Computed values

Q: What does r²SCAN give for a neutral Ga vacancy defect (site 4 of 6) in As7 Ga6 In1 (space group R3m) (cell size N_atoms = 42)?
A: The avg. 1NN radial relaxation around the defect (+ outward, − inward) is -0.157 Å and the largest atomic shift in the host crystal is 0.215 Å.

Task: estimate the r2SCAN+rVV10 result for a neutral Te vacancy defect in Mo2 S1 Se2 Te1 (space group Pmn21) (cell size N_atoms = 24).
Answer: avg. 1NN radial relaxation around the defect (+ outward, − inward) -0.077 Å and largest atomic shift in the host crystal 0.104 Å